Computed values

- TaSi2 [P3112], Be substituting for Si, 1 in 18: PBEsol substitution energy 0.7 eV
- Co₂NiAg [#123], Zn(Ni) defect, 1 out of 8: PET-OMat-S (machine-learned potential) substitution energy -0.3 eV
- rhombohedral perovskite BiAlO₃, Cr(Al) defect, 1 out of 8: r2SCAN+rVV10 (remark: doubtful: it includes the strain energy of another functional's geometry) substitution energy 2.3 eV
- Y₃SbO₇ [#63], Sn(Sb) defect, 1 out of 4: MACE-MPA-0 (machine-learned potential) substitution energy 0.1 eV
- cubic antiperovskite Ca3GeO [Pm-3m], H substituting for O, 1 in 7: LDA (remark: doubtful: it includes the strain energy of another functional's geometry) substitution energy 6.7 eV
- 4H-SiC, P(C) defect (site 2 of 2), 1 out of 16: PBEsol (remark: doubtful) substitution energy 2.6 eV
- Ba₂LaTaO₆ [#148], Y(Ba) defect, 1 out of 8: r²SCAN substitution energy 1.3 eV
- hexagonal WSi₂ [#180], Br(Si) defect, 1 out of 18: vdW-DF3-opt1 (remark: doubtful: it includes the strain energy of another functional's geometry) substitution energy 4.8 eV